{"compound": "AgSbTe2", "space_group": "R3m", "method": "PET-OMat-S (machine-learned potential)", "E_form [eV per atom]": 0.0, "expt.": "AgSbTe2 (Fm-3m): formation enthalpy = -44.5 kJ/mol, or -0.115 eV/atom (298 K, EMF)"}
{"compound": "GeSb2Se2Te2", "space_group": "I-4m2", "method": "LDA", "E_form [eV per atom]": 0.0}